DFT results

[r2SCAN meta-GGA] Pd5Au (space group Cmmm), (010) surface, 11.7 Å film: surface energy = 1.8 J/m2